Computed values

According to r²SCAN+rVV10, tetragonal Ba$_{2}$IBrF$_{2}$ (P4mm) has a Br quadrupolar coupling magnitude of 20.7 MHz, a maximum bromine nuclear quadrupole resonance (NQR) frequency of 10.3 MHz, an EFG tensor eigenvalue V$_{zz}$ for F of -0.59 ×10²¹ V/m² and a η of the EFG at F of 0.83.